Simulation summary

crystal & symmetry & case & functional & result \\
\hline
TiNiCu$_4$Al$_2$ intermetallic & No. 47 & +1% biaxial strain in the (010) plane & PBEsol & density of states N(E) averaged over approximately E$_F$ ± 0.2 eV 0.594 states/eV per atom; E$_{strained}$ − E$_{unstrained}$ 1.624 meV per atom; average of the two in-plane principal stresses (tension taken as positive) 2.135 GPa \\
C2H2N2Se & Pnma & - & HSE06+D3(BJ) & conduction-band effective mass 1.59 m_0 \\
In$_4$GaAlSb$_6$ (indium gallium aluminum antimonide) & No. 8 & - & PET-MAD-S 1.6 (machine-learned potential) & softest optical mode frequency at q = 0 (negative if unstable) 38.85 cm-1 \\
MgFePd$_6$ intermetallic & No. 123 & +2% biaxial strain in the (001) plane, other dimensions held & PBEsol & E$_{strained}$ − E$_{unstrained}$ 12.12 meV per atom; average of the two in-plane principal stresses (tension taken as positive) 6.443 GPa \\
CoPtFe5 & R3m & - & EAM (force field) & Hill shear modulus 36.11 GPa; VRH-averaged elastic modulus E 99.60 GPa; C$_{11}$ 229.9 GPa; C$_{12}$ 110.7 GPa; C$_{13}$ 76.91 GPa; C$_{33}$ 247.2 GPa \\
In5BAs4Sb2 & P3m1 & - & r²SCAN & mass per unit volume 5.506 g/cc; ⟨d$_{NN}$⟩ 2.557 Å; a 4.304 Å; lattice constant c 21.20 Å; average B-site bond length (4 nearest neighbors) 2.429 Å \\
Nb$_4$Ir$_3$Rh intermetallic & No. 47 & - & SCAN+rVV10 & theoretical VBM–CBM gap 0.00 eV \\
Sc4As2Se3 & C2/m & - & SG4 & mean atomic volume 21.9 Å³/atom \\
UPtSn & P-62m & +0.5% uniaxial strain along [1-100] & HISS & density of states N(E) averaged over approximately E$_F$ ± 0.2 eV 0.224 states/eV per atom; spin polarization ratio near the Fermi energy 42.38 %; largest on-site spin moment 2.713 μ_B \\
SrMoF6 & C2/m & - & BLYP & net magnetization 0.25 μ_B/atom \\
In$_2$GaSe$_2$S & No. 156 & at 1 GPa & HLE17 & orientationally averaged effective hole mass (harmonic average) 0.374 m_0 \\
CsNbI5Cl & P1 & on the lattice of RbNbI5Cl & PBEsol & theoretical VBM–CBM gap 0.66 eV \\